Computed values

## H-decorated V_O near the interface between amorphous SiO₂ and the (-201) face of β-Ga₂O₃, interface 1, 1.0 Å deep in β-Ga₂O₃
DFT-r2SCAN results
remark: one site in one model; a nearby site is lower; a lower state of another sort isn't counted; the passivant doesn't stay bonded at the defect; its depth differs with its charge; not checked against measurements
binding energy (positive if bound) relative to interstitial H 5.2 Å into the β-Ga2O3 (Fermi level at mid-gap of β-Ga2O3): 1.10 eV